freestanding (101)-oriented ZrO2 thin film 8 cation layers thick, cut from the ferroelectric orthorhombic Pca2_1 phase, polarization axis c, +1.5% applied biaxial strain, adsorbate-free | r²SCAN+rVV10 (remark: not checked against measurements; it may have no barrier to the lower form; only metastable) | interlayer separation Δz between cation planes 1 and 2 (plane 1 at the positive polar surface) 1.312 Å | interlayer separation Δz between cation planes 2 and 3 (plane 1 at the positive polar surface) 2.175 Å | interlayer separation Δz between cation planes 3 and 4 (plane 1 at the positive polar surface) 1.591 Å | interlayer separation Δz between cation planes 4 and 5 (plane 1 at the positive polar surface) 1.873 Å | interlayer separation Δz between cation planes 5 and 6 (plane 1 at the positive polar surface) 1.780 Å | interlayer separation Δz between cation planes 6 and 7 (plane 1 at the positive polar surface) 2.018 Å
freestanding (100)-oriented HfO2 thin film 8 cation layers thick, cut from the ferroelectric orthorhombic Pca2_1 phase, c as the polar axis, 2 O removed from each side per 25 Å² cell, 2 F added for every O removed | r²SCAN+rVV10 (remark: not checked against measurements) | interlayer separation Δz between cation planes 1 and 2 (plane 1 at the surface, two-face average) 2.637 Å | interlayer separation Δz between cation planes 2 and 3 (plane 1 at the surface, two-face average) 2.613 Å | interlayer separation Δz between cation planes 3 and 4 (plane 1 at the surface, two-face average) 2.612 Å | interlayer separation Δz between cation planes 4 and 5 (plane 1 at the surface, two-face average) 2.612 Å